First-principles data

Q: What does binary-encounter-Bethe (BEB) theory on G0W0 levels//ωB97X-D3(BJ) give for gaseous WOBr (name: bromooxotungsten) (remark: not checked against measurements)?
A: The Maxwellian electron-impact ionization rate coefficient at T_e = 2 eV is 4.1e-16 m³/s, the Maxwellian electron-impact ionization rate coefficient at T_e = 3 eV is 3.1e-15 m³/s, the Maxwellian electron-impact ionization rate coefficient at T_e = 5 eV is 1.9e-14 m³/s and the Maxwellian electron-impact ionization rate coefficient at T_e = 10 eV is 8.7e-14 m³/s.

Q: What does rev-vdW-DF2 give for the step Rh(acac)3* → Rh(CH3C(O)CHC(CH2)O)(acac)2* + H* on the (211) face of rhodium precovered by 11.2 B atoms per nm² (1.78 nm² cell, acac: acetylacetonate) (remark: this method missed its lab check on clean surfaces' barriers)?
A: The apparent activation barrier, referenced to the gas-phase reactant is -1.84 eV and the E_TS(covered) − E_TS(clean), both relative to the gas phase is 0.57 eV.

Task: estimate the HSE result for oxygen interstitial close to the amorphous Al2O3/amorphous InGaZnO4 interface (0.5 Å into the amorphous InGaZnO4 from interface 2, bonded to 1 O + 1 Zn at charge +2, bonded to 1 Al + 2 In + 1 Zn at charge -2, Fermi level at the VBM of amorphous InGaZnO4, against O2 molecules) (remark: one site in one model; not converged with the cell's size; not checked against measurements).
Answer: formation energy (q = +2) -1.26 eV

Q: What does HSE give for Nb_Pb in tetragonal PbTiO3 (remark: less sure for a partly filled d or f shell; the host's gap is unsure)?
A: The (2+/3+) CTL above the VBM is 1.72 eV, the (2+/3+) CTL below the CBM is 1.39 eV, the (+/2+) CTL above the VBM is 2.58 eV and the (+/2+) CTL below the CBM is 0.53 eV.

Task: estimate the optB88-vdW on rev-vdW-DF2 geometries result for an ordered monolayer of the alcohol C10H5F17O (R-OH → RO* + H*, R = 1H,1H,2H,2H-perfluorodecyl, H* on a surface anion) on bare hexagonal La2O3(0001) (3.74 molecules per nm², 2 per cell) (remark: this kind of calculation missed its lab check; such changes were mostly too negative; includes a rearrangement of the surface).
Answer: vacuum level shift ΔE_vac on coating, excluding band bending 0.60 eV

Q: What does HSE give for Cr on Hf's site in HfZrO4 (Pc) (net spin 3 μB at charge -1 and 4 μB at charge -2)?
A: The mass-weighted structural difference ΔQ = (Σ m_i ΔR_i²)^½ between charge states -1 and -2 is 2.61 amu^½ Å and the largest shift in atomic position between the relaxed -1 and -2 charge states is 0.32 Å.

Q: What does one-shot HSE06 on r2SCAN+rVV10 orbitals and geometries give for an unsupported (010) nanosheet comprising 6 cationic layers of orthorhombic Pca21-ZrO2 (polar axis c, 2×1 cell, bare, doped with 2 Al for Zr and 1 O vacancy per 54 Å² cell, dopants in the second cation layer) (remark: not checked against measurements)?
A: The E_sol(Al) w.r.t. α-Al₂O₃ and monoclinic ZrO2 is 0.529 eV per Al.

Q: What does r²SCAN give for interstitial C next to interstitial C in 4H-SiC (P63mc) (net spin 0 μB at charge +2 and 1 μB at charge +1)?
A: The mass-weighted structural difference ΔQ = (Σ m_i ΔR_i²)^½ between charge states +2 and +1 is 0.71 amu^½ Å and the largest shift in atomic position between the relaxed +2 and +1 charge states is 0.09 Å.